Simulation summary

| formula | symmetry | system | theory | remark | result |
|---|---|---|---|---|---|
| InAl2N3 | Cc | neutral N vacancy (site 1 of 3), 36-atom cell | GGA-PBEsol | - | theoretical largest E_g near the Fermi energy 2.235 eV; theoretical highest occupied to lowest unoccupied eigenvalue gap 0.000 eV |
| NbGe | P2_13, no. 198 | - | HISS | - | N(E) within ~0.2 eV of E_F 0.292 states/eV per atom |
| TiPt3SSe7 | Cm, no. 8 | Sb-for-Pt substitution (site 3 of 3), 1 in 6 | PBEsol+DMFT | - | highest long-lived on-site d-electron moment in the paramagnetic (PM) phase 0.071 Bohr magnetons; largest instantaneous d-shell magnetic moment 1.480 Bohr magnetons |
| V6Mo | C2/m | (100) surface, 17.8 Å film | r2SCAN+SOC | - | N(E) within ~0.2 eV of E_F 1.376 states/eV per atom |
| CuPbF6 | P-1, no. 2 | Au-for-Cu substitution, 1 in 4 | GGA-PBEsol | doubtful: the run may have ended in a false, metastable or unconverged electronic or spin state | net magnetic moment of the simulation cell (spin only) 2.074 Bohr magnetons |
| Hf6InN | R-3 | (11-20) surface, 12.6 Å film | GGA-PBEsol | - | surface energy per unit area 2.09 J/m^2 |
| Ti5Ru4Pd | P4/mmm, no. 123 | neutral Pd monovacancy, 40-atom cell | r2SCAN+SOC | - | N(E) within ~0.4 eV of E_F 0.510 states/eV per atom |
| Nb6InGa | Pm-3, no. 200 | - | MS-B86bl | - | formation energy per atom -0.12 eV per atom |
| RuPt2CuAl8 | P422, no. 89 | neutral Pt monovacancy (next to 8 Al and 2 Cu), 24-atom cell | r2SCAN-L | - | N(E) within ~0.4 eV of E_F 0.438 states/eV per atom |
| Y2MnAsO8 (100) surface | I-4m2, no. 119 | 10.6 Å film | HSE | - | mean nearest-neighbor separation 1.776 angstrom; film thickness measured between the outermost atomic centers 9.615 angstrom; separation of the closest pair of atoms 1.615 angstrom |
| CaAg2Se2 | P-3m1, no. 164 | Zn-for-Ag substitution, 1 in 12 | HSE | - | theoretical largest E_g near the Fermi energy 1.284 eV; theoretical highest occupied to lowest unoccupied eigenvalue gap 0.000 eV |
| Sr2Pd5Au5 | Pmmm | Ba substituting for Sr (next to 6 Au and 12 Pd), 1 in 4 | SCAN+rVV10 | - | N(E) within ~0.4 eV of E_F 0.465 states/eV per atom |
| Cs2TiF4Cl2 (010) surface | C2/m, no. 12 | 3.4 Å film | HISS+SOC | - | ionization energy 8.46 eV |
| SnSi3 | P1, no. 1 | neutral Si monovacancy (site 5 of 6), 32-atom cell, Si-rich | GGA-PBEsol | - | energy of formation 2.11 eV |
| YGe3 | Cmcm, no. 63 | - | HSE | - | N(E) within ~0.2 eV of E_F 0.262 states/eV per atom |
| SrHOI | P63mc | (11-20) surface, 8.4 Å film | r2SCAN+D4 | - | EA 1.59 eV |
| IrPTe | Pbca, no. 61 | N-for-P substitution, 1 in 8 | DFT-LDA | doubtful: it includes the strain energy of another functional's geometry | energy of substitution 2.99 eV |
| Ag2Te3 (010) surface | Immm, no. 71 | 4.3 Å film | r²SCAN | - | surface energy per unit area 0.51 J/m^2 |
| TiPdNi4 | F-43m, no. 216 | Au-for-Pd substitution, 1 in 4 | r²SCAN | - | N(E) within ~0.4 eV of E_F 0.923 states/eV per atom |
| Mg4In5Ga (100) surface | P-1, no. 2 | 10.2 Å film | HSE | - | theoretical band gap 0.00 eV |
| FePSe | P2_1/c, no. 14 | Si-for-P substitution, 1 in 12 | SOGGA | doubtful: it includes the strain energy of another functional's geometry | energy of substitution 0.81 eV |
| In2PAs (100) surface | Pmn2_1, no. 31 | 4.2 Å film | HISS | doubtful: it includes the strain energy of another functional's geometry | surface energy per unit area 0.54 J/m^2 |
| ScZr2Au6 (010) surface | C2/m, no. 12 | 7.7 Å film | GGA-PBEsol | - | work function 4.47 eV |
| V7Zn | R-3m, no. 166 | neutral vanadium monovacancy (next to 13 V and 1 Zn), 32-atom cell | HSEsol | - | N(E) within ~0.4 eV of E_F 0.837 states/eV per atom |